At the DFT-PBEsol level, CsKRb2Li4Te4 (I4mm) (-0.75% biaxial strain in the (001) plane) shows an atomic volume of 31.3 Å³/atom. According to SevenNet-0 (machine-learned potential), CaSiTeO₆ (P-6c2) (uniaxial [0001] strain of +1.5%) has an atomic volume of 12.4 Å³/atom. According to DFT-HSE06, Ba₂ZnGe (Fm-3m) has an atomic volume of 33.5 Å³/atom. At the DFT-r2SCAN level, Ag₂HgGeS₂Te₂ (C2) (uniaxial [010] strain of -3%) shows an atomic volume of 26.9 Å³/atom. According to DFT (LDA), ordered Sn₀.₂₅Ge₀.₇₅ (P3m1) (uniaxial [11-20] strain of -3%) has an atomic volume of 24.6 Å³/atom. At the DFT-r2SCAN level, Zn₅Tl₂S₈ (I-4m2) shows an atomic volume of 22.1 Å³/atom. According to DFT-r2SCAN, ScHfV2P2 (I4mm) has an atomic volume of 15.1 Å³/atom. At the DFT-r2SCAN level, Y₄InZn (P4/mmm) shows an atomic volume of 27.8 Å³/atom.